First-principles data

[r²SCAN] CuLiS (F-43m): mean electron effective mass = 0.24 m_e
[HSE] In2SSn (I-42d), +2.25% [110] uniaxial strain: volume = 31.2 Å³/atom
[LDA] Cl4CsNa2Tl (P2/m): mean electron effective mass = 0.59 m_e
[MACE-MPA-0 (machine-learned potential)] GeHfO8Si2 (Cmm2): formation energy = -2.66 eV/atom
[MACE-MPA-0 (machine-learned potential)] AgBa2Br6Rb (R3): shear modulus (Hill average) = 3.30 GPa, Young's modulus (Hill average) = 9.28 GPa, elastic constant C11 = 23.74 GPa, elastic constant C12 = 16.27 GPa, elastic constant C13 = 14.35 GPa, elastic constant C33 = 16.40 GPa
[PET-OMat-S (machine-learned potential)] CuInNi2 (P4/mmm) (remark: without LO-TO splitting): highest zone-center phonon frequency = 240 cm-1
[r²SCAN] AlCuLaSi2 (I4mm): density of states within about 0.2 eV of the Fermi level = 0.225 states/eV per atom, Drude plasma energy (mean over directions) = 5.168 eV, Drude plasma energy (in the basal plane) = 5.991 eV, Drude plasma energy (along c) = 2.888 eV, resistivity times mean free path, ρλ (mean over directions) = 18.54 10⁻¹⁶ Ω m², resistivity times mean free path, ρλ (in the basal plane) = 14.16 10⁻¹⁶ Ω m²
[MACE-MPA-0 (machine-learned potential)] Y2ZnIn (P4/mmm), +2.4% uniaxial strain along [001], other dimensions held: lowest optical phonon at the zone centre (negative if imaginary) = 85.54 cm⁻¹
[r²SCAN] C3Si2Ta (Imm2): density = 6.557 g/cm³, mean distance to the nearest neighbour = 1.927 Å, lattice constant a = 3.145 Å, lattice constant b = 9.705 Å, lattice constant c = 4.532 Å, mean distance from the Ta site to its 4 nearest neighbours = 2.103 Å
[HSE] Y3SeS2F3 (R32): mean electron effective mass = 0.34 m_e
[BLYP] Hf3N (R-3c): volume = 18.0 Å³/atom
[GGA-PBEsol] AlCuPtTa (F-43m): density of states within about 0.2 eV of the Fermi level = 0.493 states/eV per atom, mean Fermi velocity = 4.682 10⁵ m/s, shear modulus (Hill average) = 36.69 GPa, Young's modulus (Hill average) = 103.8 GPa, elastic constant C11 = 219.8 GPa, elastic constant C12 = 195.9 GPa
[GGA-PBEsol] Al3CuHf3Si2 (P-62m): formation energy = -0.58 eV/atom
[HSE] Zr4Ti4SiGe3 (I4mm): formation energy = -0.83 eV/atom
[BEEF-vdW] Sc3CoIn2 (P4/mmm): net magnetic moment = 0.07 μB/atom
[HSE] ordered InP0.8Sb0.2 (Cm): volume = 27.3 Å³/atom
[r²SCAN] Ga3AlNSb2As (Pm): mean distance from As to its 4 nearest neighbours = 2.423 Å, mean distance from Sb to its 4 nearest neighbours = 2.641 Å
[GGA-PBEsol] GaN2SbSc4 (P-6m2): density of states within about 0.2 eV of the Fermi level = 0.450 states/eV per atom, shear modulus (Hill average) = 74.66 GPa, Young's modulus (Hill average) = 185.1 GPa, elastic constant C11 = 219.9 GPa, elastic constant C12 = 72.53 GPa, elastic constant C13 = 64.19 GPa
[PET-OMat-S (machine-learned potential)] ScPd2Al3 (P6/mmm) (remark: without LO-TO splitting): highest zone-center phonon frequency = 482 cm-1
[GGA-PBEsol] Ga3P2As (Imm2), on the lattice of Al3P2As: mean distance to the nearest neighbour = 2.379 Å, mean distance from the Ga site to its 4 nearest neighbours = 2.398 Å
[r²SCAN] Al3Co2Ni (P4/mmm): lowest optical phonon at the zone centre (negative if imaginary) = 167.7 cm⁻¹
[optB88-vdW] SnMgSe2 (P63mc): volume = 29.6 Å³/atom
[MS-B86bl] GeHf (Cmcm): formation energy = -0.69 eV/atom
[LDA+SOC] LiCaP (P-62m): computed smallest direct gap = 1.273 eV
[LC-ωPBE] BeCd3S3Te (R3m): lowest optical phonon at the zone centre (negative if imaginary) = 52.12 cm⁻¹
[GGA-PBEsol] ZrIrSi (Pnma): shear modulus (Hill average) = 119.0 GPa, Young's modulus (Hill average) = 302.2 GPa, Poisson's ratio (Hill average) = 0.270, longitudinal speed of sound in a polycrystal = 5.883 km/s, transverse speed of sound in a polycrystal = 3.302 km/s, elastic Debye temperature = 435.9 K
[GGA-PBEsol] Cu3KSe2 (P-3m1) (remark: doubtful: two programs disagree under PBEsol): lowest optical phonon at the zone centre (negative if imaginary) = 45.24 cm⁻¹
[LDA] Ga2MgSe4 (R-3m): lowest optical phonon at the zone centre (negative if imaginary) = 33.43 cm⁻¹
[GGA-PBEsol] CdK2S4Sn (I-42m), (110) biaxial strain, ε = +1.5%: volume = 25.3 Å³/atom
[GGA-PBEsol] AgInMnS3 (P1): lattice constant a = 3.963 Å, lattice constant b = 5.659 Å, lattice constant c = 6.902 Å, density = 4.617 g/cm³, mean distance to the nearest neighbour = 2.384 Å, shortest distance from S to its first shell of neighbours = 2.321 Å
[PET-OMat-S (machine-learned potential)] Al2CFe2La2 (C2/m): formation energy = -0.31 eV/atom
[GGA-PBEsol] CuAu-ordered AlCuS2 (remark: doubtful: two programs disagree under PBEsol): lattice thermal conductivity along the c axis at 300 K = 9.350 W/(m K)